DFT results

Crystal & Symmetry & System & Theory & Average volume per atom [Å³/atom] \\
\hline
orthorhombic Ge$_3$Sn & Imm2, orthorhombic & - & rev-vdW-DF2 & 26.3 \\
monoclinic Ag$_2$S$_3$SnTeZn & Cm, monoclinic & Cm site ordering, fraction of unlike pairs = 50% & r²SCAN & 24.9 \\